First-principles data

At the optB88-vdW on rev-vdW-DF2 geometries level, an ordered monolayer of the phosphonic acid C8H19O3P (R-PO(OH)2 → RPO3H* + H*, R = octyl, H* on a surface anion) on clean monoclinic ZrO2(001) (remark: this kind of calculation missed its lab check; at one density or more, protons moved, so the layer isn't quite the equation's product; at one density or more, includes a rearrangement of the surface) shows a preferred areal density based on per-molecule energy (2.48 versus 3.73) of 2.48 molecules/nm².
At the rev-vdW-DF2 level, an ordered monolayer of the thiol C2H6S (R-SH → RS* + H*, R = ethyl, H* on a surface anion) on bare AlN(10-10) surface (remark: this kind of calculation missed its lab check) shows a grafting density giving the lowest per-molecule energy (of 2.59, 3.24 and 4.32) of 3.24 molecules/nm².
According to r²SCAN+rVV10 on rev-vdW-DF2 geometries, an ordered monolayer of the alkyne C14H26 (R-C≡CH → RCC* + ½ H2, R = dodecyl) on bare RuAl(110) surface (remark: this kind of calculation missed its lab check; r2SCAN+rVV10's magnetism here may be an artefact) has a grafting density giving the lowest per-molecule energy (of 3.19, 3.99 and 5.32) of 3.99 molecules/nm².
At the BEEF-vdW on rev-vdW-DF2 geometries level, an ordered monolayer of the phosphonic acid C12H24F3O3P (R-PO(OH)2 → RPO3H* + ½ H2, R = 12,12,12-trifluorododecyl) on clean gold (111) surface (remark: this kind of calculation missed its lab check; without the herringbone reconstruction) shows a grafting density giving the lowest per-molecule energy (of 3.43, 3.92 and 4.58) of 3.43 molecules/nm².
According to optB88-vdW on rev-vdW-DF2 geometries, an ordered monolayer of the aminosilane C22H49NSi (O-H* + R-SiMe2(NMe2) → O-SiMe2R* + HNMe2, R = octadecyl) on hydroxylated α-Al2O3(1-102), with 4.1 terminal OH and 4.1 bridging OH per nm² (remark: this kind of calculation missed its lab check) has a preferred areal density based on per-molecule energy (2.05 versus 2.74) of 2.05 molecules/nm².